Computed values

crystal  space group  functional  calculated energy gap [eV]
BaI2  Pnma, #62  DFT (PBE)  4.02
LiBr3  C2/m, #12  DD-r2SCANH with spin-orbit coupling  2.78
MgBeSiC2  P3m1, #156  hybrid DFT (HSE06)  2.19
CsTaB2O6  Amm2, #38  hybrid DFT (HSE06)  4.83
Tl2PdBrF3  Amm2  hybrid DFT (HSE06)  2.72
Be2B2O5  Pna21, #33  DFT (r2SCAN)  8.63
BaHgO2  P63/mmc  hybrid DFT (HSE06)  4.01
Fr2GeH6  Fm-3m, #225  hybrid DFT (HSE06)  2.31
FrLiS  P213, #198  hybrid DFT (HSE06)  3.42
Mg4CdZnN4  P4/mmm, #123  hybrid DFT (HSE06)  2.37
Tl2MgCdF6  P4/mmm  hybrid DFT (HSE06)  5.10
Sr3NiScO6  R-3c, #167  DFT (r2SCAN)  0.00